{"compound": "4H-silicon carbide", "space_group": "P6_3mc, hexagonal", "system": "H_i, 4H, q = +1", "method": "r2SCAN", "remark": "such values missed their lab check", "initial-state shift in C 1s core-electron binding energy (ΔCEBE) from its perfect-crystal value, for a single atom 1.1 Å from the defect center [eV]": 1.63, "initial-state shift in C 1s core-electron binding energy (ΔCEBE) from its perfect-crystal value, for a single atom 2.1 Å from the defect center [eV]": 0.59, "initial-state shift in C 1s core-electron binding energy (ΔCEBE) from its perfect-crystal value, for a single atom 2.2 Å from the defect center [eV]": 0.57, "initial-state shift in C 1s core-electron binding energy (ΔCEBE) from its perfect-crystal value, for a single atom 2.8 Å from the defect center [eV]": 0.42, "initial-state shift in C 1s core-electron binding energy (ΔCEBE) from its perfect-crystal value, for a single atom 2.9 Å from the defect center [eV]": 0.41, "initial-state C 1s core-level binding-energy shift relative to the perfect crystal, averaged over 2 atoms 3.1 Å from the defect center [eV]": 0.51}